Task: estimate the r²SCAN result for orthorhombic Al$_3$S$_4$ [Cmmm, #65].
Answer: bulk modulus K 80 GPa

Q: What does PET-OMat-S (machine-learned potential) give for trigonal ordered Cd$_{0.75}$Zn$_{0.25}$Se$_{0.25}$Te$_{0.75}$ [P3m1, #156]?
A: The bulk modulus K is 38 GPa.